At the DFT-r2SCAN level, YSc₂InN (space group P4/mmm, no. 123) shows a lattice constant a of 4.503 Å and a lattice constant c of 4.749 Å.
According to vdW-DF-cx, Ge substituting for Cr in Cr3Si (space group Pm-3n) (1 in 24) has a density of states within about 0.4 eV of the Fermi level of 0.739 states/eV per atom.
According to DFT-r2SCAN, the (0 0 1) surface plane of MoRu₆Al₅ (space group Immm, no. 71) (19.0 Å thin film) has a density of states within about 0.2 eV of the Fermi level of 0.514 states/eV per atom.
According to PET-MAD-S 1.6 (machine-learned potential), Ta₃RhPt₂ (space group P4/mmm, no. 123) has an elastic constant C44 of 99.83 GPa, a Poisson's ratio (Hill average) of 0.322, a longitudinal speed of sound in a polycrystal of 4.446 km/s, a transverse speed of sound in a polycrystal of 2.277 km/s and an elastic Debye temperature of 301.5 K.
According to DFT-r2SCAN, the (1 0 1) surface plane of ScMo₂Al₄ (space group I4/mmm, no. 139) (4.1 Å thin film) has a work function of 4.6 eV.
At the DFT (LDA) level, a neutral missing sulfur atom (site 6 of 6) in Cd₄Hg₃S₆Se (space group R3m, no. 160) (42-atom cell, chemical potentials of the pure elements) (remark: doubtful: it includes the strain energy of another functional's geometry) shows a formation energy of 2.6 eV.
According to SCAN+rVV10, the (0 1 0) surface plane of Cs₂Ge₃Te₅ (space group C2/m, no. 12) (8.7 Å thin film) has a work function of 4.3 eV.
According to DFT-r2SCAN, the (100) surface of Ru3Ir (space group Imm2) (5.4 Å film) has a work function of 4.6 eV.
At the HISS level, the (1 1 1) surface plane of Mn₃Ir (space group Pm3̄m, no. 221) (8.2 Å thin film) (remark: doubtful: the run may have ended in a false, metastable or unconverged electronic or spin state) shows a work function of 5.1 eV.
According to DFT-PBEsol, a neutral In-on-Hf antisite in HfMn4In (space group F-43m) (24-atom cell, from the pure elements) has a formation energy of 2.4 eV.
At the DFT-PBEsol level, Rb₂CuAuCl₂Br₄ (space group I4/mmm, no. 139) shows a hole mass (harmonic mean over directions) of 0.241 m_e.
At the DFT-PBEsol level, FeIr₂ (space group C2/m, no. 12) (remark: not the ground state) shows a calculated band gap of 0.0 eV.
At the rVV10 level, a sheet of As2O3 (space group C2) (3 layers) shows an ionization potential of 6.1 eV.
At the DFT-PBEsol level, the (1 0 0) surface plane of K₄H₃F (space group I4/mmm, no. 139) (8.2 Å thin film) shows a surface energy of 0.2 J/m².
According to SevenNet-0+D3(BJ) (machine-learned potential), gallium-site molybdenum in beta-GaSe (site fraction 1/16) has a substitution energy of 2.2 eV.
At the PET-MAD-S 1.6 (machine-learned potential) level, ZrTa₅Nb₄ (space group P4/mmm, no. 123) shows a shear modulus (Hill average) of 27.71 GPa, a Young's modulus (Hill average) of 77.06 GPa, an elastic constant C11 of 140.2 GPa, an elastic constant C12 of 99.86 GPa, an elastic constant C13 of 105.6 GPa and an elastic constant C33 of 157.0 GPa.